Q: What does DD-PBE0 on HSE06 geometries give for the Sn_C–B_C complex in C (Fd-3m, cubic) (charge 0, spin 1/2, about C3v symmetry, nucleus: C with 4 C at 1.52 to 1.54 Å, 3.62 Å from the atom with the most spin, mean of 3 alike)?
A: The carbon-13 contact hyperfine coupling is 14.2 MHz, the ¹³C anisotropic hyperfine parameter b (A∥ = a + 2b) is 2.21 MHz and the local spin population from Voronoi analysis is 0.016 electrons.